r²SCAN+rVV10 predicts that MgCO3·3H2O (P21/c) has an effective mass mn* for electrons 3° away from the a axis of 0.66 m_0 and an effective electron mass m*e (⊥ to that direction) of 0.57 m_0.